DFT results

WAu (Cmme) by PET-MAD-S 1.6 (machine-learned potential) (remark: without LO-TO splitting) -> maximum zone-center phonon frequency (no LO-TO splitting) 193 cm^-1
tetragonal Ti₂Ta₅Mo (I4/mmm) by PET-OMAD-S (machine-learned potential) -> Voigt–Reuss–Hill shear modulus 27.09 GPa, aggregate Young's modulus Y (VRH) 77.02 GPa, elastic stiffness coefficient c11 193.3 GPa, elastic stiffness coefficient c12 149.7 GPa, elastic stiffness coefficient c13 146.5 GPa, elastic stiffness coefficient c33 197.5 GPa
triclinic MnPdO₄ (P-1) by optB88-vdW (remark: doubtful: it includes the strain energy of another functional's geometry) -> formation energy from the elements -1.20 eV per atom
rhombohedral RbSnSb (R3m) by LDA (VWN) -> theoretical E_g 0.20 eV